First-principles data

formula  symmetry  system  method  formation enthalpy [eV]
YRh2Zn3  P6/mmm  neutral Rh vacancy, 36-atom cell, from the pure elements  r2SCAN  1.53
Ba3Ti4O9  R-3m  neutral Ti vacancy (site 2 of 2), 32-atom cell, from the pure elements  PBEsol  1.94